DFT results

## PtNi₂Fe₅ (I4/mmm)
r²SCAN results
magnetisation: 1.97 T
spin polarisation at Fermi level: -54 %

## C₆H₆Cl₂N₄O₂ (P1̄)
r2SCAN+rVV10 results
energy above hull: 253 meV/atom
cohesive energy: 4.68 eV/atom
density: 1.73 g/cm³